According to HSE06, an Y<sub>3</sub>PtAl<sub>3</sub>Ge<sub>2</sub>(10-10) slab (P-62m) (d<sub>slab</sub> = 18.0 Å) has an electronic DOS in a window of about ±0.2 eV centered on the Fermi energy of 0.268 states/eV per atom.